First-principles data

According to HSE06, Ta3Al in Cmcm has a calculated band gap Eg of 0.00 eV. Measurements on Ta3Al (phase not stated) find a band gap of 0 eV (metallic, no gap).
According to r²SCAN, the (100) surface of RhCo2 in P4/nmm (3.9 Å film) has a DOS within ~0.2 eV of EF of 1.026 states/eV per atom, a spin polarisation of the electronic states near the Fermi level of -45.87 % and a maximum spin magnetic moment on a single atom of 2.110 Bohr magnetons.
At the HISS level, Pt_Si in modified spinel magnesium orthosilicate (1/8 substitution) shows a calculated E_gap (HOMO-LUMO) of 3.029 eV, a net spin magnetic moment per cell of 2 Bohr magnetons and a maximum spin magnetic moment on a single atom of 0.913 Bohr magnetons.
According to GGA-PBEsol, Y3Ni in Pnma has an atomic volume of 25.1 Å³ per atom.
At the GGA-PBEsol level, Al_Co in CaCoGa4 in P21/m (1/4 substitution) shows a substitutional energy of 0.72 eV.
At the HSE06 level, a NaSO4(001) slab in P-1 (t_film = 5.8 Å) shows an electron affinity (EA) of 1.71 eV.
According to r²SCAN, V_Al^× in Al2S2Se in I41md (simulation box of 40 atoms) has a net spin magnetic moment per cell of 1 Bohr magnetons and a maximum spin magnetic moment on a single atom of 0.323 Bohr magnetons.
At the r²SCAN level, V_As^× in Sr2In2Bi2As in C2/m (simulation box of 28 atoms) shows a DOS within ~0.4 eV of EF of 0.360 states/eV per atom.
According to optPBE-vdW, V_Zn^× in LaPd4Zn in Cmmm (simulation box of 36 atoms) has a DOS within ~0.4 eV of EF of 0.413 states/eV per atom.
According to HSE06, V substituting for Zr in Zr2Si in I4/mcm (1 in 16) (remark: doubtful: it includes the strain energy of another functional's geometry) has a substitutional energy of 1.26 eV.
At the PET-MAD-S 1.6 (machine-learned potential) level, Y2Zn3 in Cmcm shows a formation energy from the elements of -0.43 eV per atom.
According to HSEsol, an Y3Zn2Al3(110) slab in Cmcm (t_film = 8.1 Å) has an E_vac − EF of 3.28 eV.
According to MACE-MPA-0 (machine-learned potential), a neutral N vacancy (next to 3 Ga and 1 Y) in YGa6AlN8 in P-42m (32-atom cell, from the pure elements) has a formation energy E_f of 2.23 eV.
At the LDA level, an IrCo4Al5(100) slab in Cmmm (t_film = 8.1 Å) shows a DOS within ~0.2 eV of EF of 0.750 states/eV per atom.
According to r²SCAN, Co7Ag5Cu2 in P3m1 has a formation energy from the elements of 0.26 eV per atom.
According to HSE06, the (100) surface of BaMnFeAs2 in I-4m2 (3.9 Å film) (remark: doubtful: it includes the strain energy of another functional's geometry) has an E_surf of 0.66 J/m2.